{"compound": "sodium sulfocyanate", "space_group": "Pnma, No. 62", "system": "p-type transport", "method": "r2SCAN+SOC", "Seebeck coefficient at room temperature and a carrier concentration of 1e+18 cm⁻³ [μV K⁻¹]": 660, "Seebeck coefficient at room temperature and a carrier concentration of 1e+19 cm⁻³ [μV K⁻¹]": 462, "Seebeck coefficient at room temperature and a carrier concentration of 1e+20 cm⁻³ [μV K⁻¹]": 266, "Seebeck coefficient at room temperature and a carrier concentration of 1e+21 cm⁻³ [μV K⁻¹]": 85}
{"compound": "Hf2ZrN4", "space_group": "Cmcm, No. 63", "system": "p-type transport", "method": "HSE06+SOC", "Seebeck coefficient at room temperature and a carrier concentration of 1e+18 cm⁻³ [μV K⁻¹]": 532, "Seebeck coefficient at room temperature and a carrier concentration of 1e+19 cm⁻³ [μV K⁻¹]": 336, "Seebeck coefficient at room temperature and a carrier concentration of 1e+20 cm⁻³ [μV K⁻¹]": 157, "Seebeck coefficient at room temperature and a carrier concentration of 1e+21 cm⁻³ [μV K⁻¹]": 42}
{"compound": "ordered Hf0.5Zr0.5O2", "space_group": "P21, No. 4", "system": "conduction-band electrons", "method": "HSE06+SOC", "Seebeck coefficient at room temperature and a carrier concentration of 1e+18 cm⁻³ [μV K⁻¹]": -708, "Seebeck coefficient at room temperature and a carrier concentration of 1e+19 cm⁻³ [μV K⁻¹]": -510, "Seebeck coefficient at room temperature and a carrier concentration of 1e+20 cm⁻³ [μV K⁻¹]": -318, "Seebeck coefficient at room temperature and a carrier concentration of 1e+21 cm⁻³ [μV K⁻¹]": -147}
{"compound": "Ga2Al4O9", "space_group": "P-3c1, No. 165", "system": "p-type transport", "method": "r2SCAN+SOC", "Seebeck coefficient at room temperature and a carrier concentration of 1e+18 cm⁻³ [μV K⁻¹]": 732, "Seebeck coefficient at room temperature and a carrier concentration of 1e+19 cm⁻³ [μV K⁻¹]": 534, "Seebeck coefficient at room temperature and a carrier concentration of 1e+20 cm⁻³ [μV K⁻¹]": 337, "Seebeck coefficient at room temperature and a carrier concentration of 1e+21 cm⁻³ [μV K⁻¹]": 154}